BaSrMgZnN in Pmmm, 1 + 1 superlattice
functional: HSE06
energy of formation: -0.24 eV per atom

HfNbPt2Ge2 in Pmn21
functional: LDA
density of states within about 0.4 eV of the Fermi level: 0.487 states/eV per atom

Cs2Al2BiAsH2 in P3m1, 1 + 1 superlattice
functional: HISS
volume: 27.2 Å³ per atom

Ta4FeCo in I422
functional: PBEsol
energy of formation: -0.21 eV per atom